Q: What does r2SCAN meta-GGA give for Mg$_{5}$In intermetallic (P4/mmm)?
A: The formation energy is -0.07 eV per atom.

Q: What does r2SCAN+rVV10 give for MgV2N4 (R-3m)?
A: The volume is 11.9 Å³ per atom.

Task: estimate the PBEsol+DMFT at 600 K, paramagnetic result for TiCd intermetallic (P4/nmm).
Answer: mass enhancement by DMFT 1.2, electronic heat capacity coefficient γ by DMFT, per formula unit 3.6 mJ/(mol K²), largest instantaneous local moment along one axis by DMFT 1.70 μB and paramagnet's largest lasting local moment along one axis by DMFT 0.2 μB

Q: What does r2SCAN meta-GGA give for potassium gold antimonide (K$_{2}$AuSb) (Cmcm)?
A: The volume is 33.9 Å³ per atom.

Q: What does r2SCAN+D4 give for Li$_{4}$BiS$_{2}$Br$_{3}$ (R-3m)?
A: The volume is 20.8 Å³ per atom.

Q: What does r2SCAN meta-GGA give for Zn$_{7}$In$_{11}$Ge$_{7}$P$_{25}$ (P1)?
A: The density is 4.47 g/cm³, the energy above competing phases is 20 meV/atom and the cohesive energy is 3.28 eV/atom.

Task: estimate the r2SCAN meta-GGA result for Ca3LaSbTe3 (Pmma).
Answer: electronic permittivity by r2SCAN 7.86

Task: estimate the r2SCAN+rVV10 result for Au$_{2}$IBr (P4$_{2}$cm).
Answer: formation energy -0.07 eV per atom

Task: estimate the r2SCAN+U result for Mo$_{2}$VCrO$_{6}$ (R3, #146) (remark: the magnetic order is undecided).
Answer: largest atomic moment 2.43 μB, magnetisation 0.00 T and lead of parallel spins over the best other order -78.6 meV per magnetic atom

Task: estimate the r2SCAN meta-GGA result for F3 Rb1 Ti1 (Pm-3m).
Answer: computed least direct gap 1.02 eV

Task: estimate the r2SCAN+U result for 1T-VI$_{2}$.
Answer: computed least direct gap 2.67 eV

Q: What does DFT (PBE) give for molybdenum ruthenium germanide (MoRuGe) (F-43m)?
A: The formation energy is -0.10 eV per atom.

Task: estimate the r2SCAN+U result for tantalum molybdenum oxide (Ta$_{2}$Mo$_{2}$O$_{11}$) (R-3m).
Answer: volume 15.8 Å³ per atom

Q: What does r2SCAN+D4 give for α-quartz GeO$_{2}$ (P3$_{1}$21)?
A: The magnetic moment is 0.00 μB per atom.

Task: estimate the HSE06 hybrid DFT result for CsAuBr2Cl (I4/mmm).
Answer: computed least direct gap 0.80 eV

Q: What does DD-r2SCANH with spin-orbit coupling give for mercury beryllium oxide (HgBe$_{2}$O$_{3}$) (Cmmm)?
A: The excess of the least direct gap over the band gap by DD-r2SCANH is 0.24 eV.

Q: What does r2SCAN meta-GGA give for Li3CeSb2 (P-3m1)?
A: The formation energy is -1.00 eV per atom.

Q: What does G0W0@r2SCAN give for barium calcium tungsten oxide (Ba$_{2}$CaWO$_{6}$) (I4/m)?
A: The computed excess of the least direct gap over the band gap by G0W0, before the exciton is 0.02 eV.

Q: What does r2SCAN+rVV10 give for cesium palladium selenide (Cs$_{2}$PdSe$_{4}$) (Ibam)?
A: The volume is 34.2 Å³ per atom.

Task: estimate the r2SCAN+rVV10 result for RbPaSe3 (R-3m).
Answer: volume 34.7 Å³ per atom

Q: What does r2SCAN meta-GGA give for EuRhAs (I41md)?
A: The formation energy is -1.05 eV per atom.

Q: What does DD-r2SCANH with spin-orbit coupling give for PbGaTaO6 (P312)?
A: The computed band gap is 3.32 eV.

Q: What does r2SCAN+rVV10 give for TiBe$_{13}$ intermetallic (Fm-3c)?
A: The magnetic moment is 0.00 μB per atom.

Task: estimate the r2SCAN+rVV10 result for CdZn2InTe4 (R3m).
Answer: density 5.96 g/cm³, energy above competing phases 44 meV/atom, cohesive energy 2.63 eV/atom and states at Fermi level 0.12 per eV per atom